formula; symmetry; case; functional; remark; result
SiO2 on Si(111); -; "Si atom (bonded to 1 H at 1.50 Å and 4 O at 1.65 to 1.78 Å; bonded to the added H; 5.1 Å into the amorphous SiO2 from the other interface) at interstitial H (charge -1; 6.0 Å into the amorphous SiO2 from the interface) in a stack"; PBEsol ΔSCF on HSE06 geometries; "atoms' shifts narrowly missed their lab check; one small model of the interface; the frozen core made Si's shifts 12% too large in test molecules"; "Si 2p chemical shift relative to the same atom in the absence of the defect -1.90 eV; initial-state Si 2p binding energy shift relative to the same atom in the defect-free structure -1.61 eV; Si 2p chemical shift due to final-state effects, relative to the same atom in the defect-free system -0.29 eV"
amorphous SiO2 with an amorphous Hf0.5Zr0.5O2 overlayer; -; "Si atom (bonded to 4 O at 1.58 to 1.65 Å; 3.3 Å from the defect's centre; 0.7 Å into the amorphous SiO2 from the interface) at interstitial H (charge -1; 0.5 Å into the amorphous SiO2 from the interface) in a stack"; PBEsol ΔSCF on HSE06 geometries; "atoms' shifts narrowly missed their lab check; one small model of the interface; includes a wider rearrangement of the stack; the frozen core made Si's shifts 12% too large in test molecules"; "Si 2p chemical shift relative to the same atom in the absence of the defect 0.36 eV; initial-state Si 2p binding energy shift relative to the same atom in the defect-free structure 0.35 eV; Si 2p chemical shift due to final-state effects, relative to the same atom in the defect-free system 0.01 eV"
nitrided SiO2 on Si0.75Ge0.25(110) pseudomorphically strained to Si; -; "Si atom (bonded to 3 O at 1.60 to 1.61 Å and 1 N at 1.73 Å; bonded to the added O; 0.8 Å into the amorphous SiO2 from the interface) at an N dangling bond (backed by two Si) with O in place of the N (charge 0; 0.1 Å into the amorphous SiO2 from the interface) in a stack"; r2SCAN ΔSCF on HSE06 geometries; "atoms' shifts narrowly missed their lab check; one small model of the interface; the frozen core made Si's shifts 12% too large in test molecules; includes this model's interface dipole"; Si 2p core-level shift relative to the mean binding energy inside defect-free Si0.75Ge0.25 2.91 eV
gallium arsenide; -; carbon substituting for arsenic next to silicon substituting for gallium, charge 0, atom: Si with 1 C at 1.90 Å and 3 As at 2.45 Å, part of the defect; PBEsol ΔSCF on r2SCAN geometries; "such values missed their lab check; one k-point can split like atoms by about 0.3 eV; the frozen core may make Si's shifts 10 to 20% too large; less sure, as charge may have moved towards the hole"; Si 2p BE shift referenced to the silicon-on-gallium defect with charge +1 -0.18 eV
β-silicon nitride; P6_3/m; hafnium substituting for silicon next to a nitrogen-site vacancy, charge +3, on the N site with 3 Si at 1.73 Å, atom: Si with 3 N at 1.67 to 1.70 Å, 2.7 Å from the defect; HSE06 ΔSCF on r2SCAN geometries; "such values missed their lab check; the frozen core may make Si's shifts 10 to 20% too large"; Si 2p core-level binding energy shift from the defect-free crystal 2.37 eV
SiO2 on (1-100) GaN; -; "Si atom (bonded to 1 H at 1.44 Å and 3 O at 1.58 to 1.63 Å; bonded to the added H; 1.9 Å into the amorphous SiO2 from the interface) at an N vacancy with added 2 H (charge +1; 0.3 Å into the amorphous SiO2 from the interface) in a stack"; PBEsol ΔSCF on HSE06 geometries; "atoms' shifts narrowly missed their lab check; one small model of the interface; atoms move off their sites; a lower structure may be missing; the frozen core made Si's shifts 12% too large in test molecules"; "Si 2p chemical shift relative to the same atom in the absence of the defect 0.36 eV; initial-state Si 2p binding energy shift relative to the same atom in the defect-free structure 0.24 eV; Si 2p chemical shift due to final-state effects, relative to the same atom in the defect-free system 0.12 eV"
nitrided SiO2 layer on (11-20)-oriented 4H-SiC; -; "Si atom (bonded to 4 O at 1.60 to 1.64 Å; 6.1 Å from the defect's centre; 3.5 Å into the amorphous SiO2 from the other interface) at interstitial H (charge +1; 3.1 Å into the amorphous SiO2 from the interface) in a stack"; r2SCAN ΔSCF on HSE06 geometries; "atoms' shifts narrowly missed their lab check; one small model of the interface; the frozen core made Si's shifts 12% too large in test molecules; includes this model's interface dipole"; Si 2p XPS chemical shift from the mean binding energy in the defect-free 4H-SiC interior 3.43 eV
silicon; -; substitutional sulfur impurity next to an interstitial nickel atom, charge +2, atom: Si with 3 Si at 2.35 to 2.36 Å and 1 S at 2.36 Å, 2.4 Å from the defect; PBEsol ΔSCF on r2SCAN geometries; "such values missed their lab check; one k-point can split like atoms by about 0.3 eV; the frozen core may make Si's shifts 10 to 20% too large; less sure, as charge may have moved towards the hole"; Si 2p core-level binding energy shift from the defect-free crystal 1.30 eV
hexagonal boron nitride; -; magnesium substituting for boron next to silicon substituting for boron, at the measured lattice, charge 0, atom: Si with 4 N at 1.61 to 2.00 Å, part of the defect; HSE06 ΔSCF on r2SCAN geometries; "such values missed their lab check; the frozen core may make Si's shifts 10 to 20% too large"; Si 2p BE shift referenced to the silicon-on-boron defect with charge +1 -1.49 eV
amorphous SiO2 with an amorphous HfO2 overlayer; -; "Si atom (bonded to 4 O at 1.58 to 1.72 Å; 4.2 Å from the defect's centre; 0.9 Å into the amorphous SiO2 from the interface) at interstitial H (charge +1; 0.9 Å into the amorphous SiO2 from the interface) in a stack"; HSE06 ΔSCF; "atoms' shifts narrowly missed their lab check; one small model of the interface; the frozen core made Si's shifts 12% too large in test molecules"; Si 2p chemical shift relative to the same atom in the absence of the defect 0.32 eV
Al0.25Ga0.75N capped with Si3N4 on its polar surfaces; -; "Si atom (bonded to 3 N at 1.64 to 1.69 Å; 2.1 Å from the defect's centre; 1.8 Å into the amorphous Si3N4 from the interface at the metal face (0001) of Al0.25Ga0.75N) at an N vacancy (charge +3; 1.2 Å into the amorphous Si3N4 from the interface at the metal face (0001) of Al0.25Ga0.75N) in a stack"; HSE06 ΔSCF; "atoms' shifts narrowly missed their lab check; one small model of the interface; the frozen core made Si's shifts 12% too large in test molecules"; Si 2p chemical shift relative to the same atom in the absence of the defect 2.06 eV
amorphous SiO2 with an amorphous Al2O3 overlayer; -; "Si atom (bonded to 4 O at 1.59 to 1.64 Å; bonded to the added O; 1.8 Å into the amorphous SiO2 from the interface) at interstitial O (charge 0; 0.4 Å into the amorphous SiO2 from the interface) in a stack"; HSE06 ΔSCF; "atoms' shifts narrowly missed their lab check; one small model of the interface; includes a wider rearrangement of the stack; atoms move off their sites; a lower structure may be missing; the frozen core made Si's shifts 12% too large in test molecules"; Si 2p core-electron binding energy shift (ΔCEBE), zeroed at the interior average of the amorphous SiO2 film without the defect -0.42 eV
a-SiO2 on a-InGaZnO4 (model 2); -; "Si atom (bonded to 3 O at 1.63 to 1.65 Å and 1 Si at 2.37 Å; 1.4 Å from the defect's centre; 5.6 Å into the amorphous SiO2 from the interface) at an O vacancy (charge 0; 5.7 Å into the amorphous SiO2 from the interface) in a stack"; r2SCAN ΔSCF on HSE06 geometries; "atoms' shifts narrowly missed their lab check; one small model of the interface; the frozen core made Si's shifts 12% too large in test molecules"; Si 2p chemical shift relative to the same atom in the absence of the defect -0.68 eV
4H-silicon carbide; -; scandium substituting for silicon next to silicon on the carbon site, 4H polytype, charge +3, on the Si site with 4 C at 1.88 to 1.89 Å and the C site with 4 Si at 1.89 Å, atom: Si with 4 C at 1.82 to 1.91 Å, 1 Sc at 2.30 Å and 3 Si at 2.40 to 2.44 Å, part of the defect; HSE06 ΔSCF on r2SCAN geometries; "such values missed their lab check; the frozen core may make Si's shifts 10 to 20% too large"; Si 2p BE shift referenced to the mean over Si sites in the pristine host 1.98 eV
monoclinic hafnium oxide; P2_1/c; lanthanum substituting for hafnium next to silicon substituting for hafnium, charge -1, atom: Si with 4 O at 1.63 to 1.70 Å, part of the defect; HSE06 ΔSCF on r2SCAN geometries; "such values missed their lab check; the frozen core may make Si's shifts 10 to 20% too large"; Si 2p BE shift referenced to the silicon-on-hafnium defect with charge 0 -0.36 eV
α-quartz germanium dioxide; P3_121; aluminum substituting for germanium next to silicon substituting for germanium, charge -1, atom: Si with 4 O at 1.59 to 1.65 Å, part of the defect; HSE06 ΔSCF on r2SCAN geometries; "such values missed their lab check; the frozen core may make Si's shifts 10 to 20% too large"; Si 2p BE shift referenced to the silicon-on-germanium defect with charge 0 -1.01 eV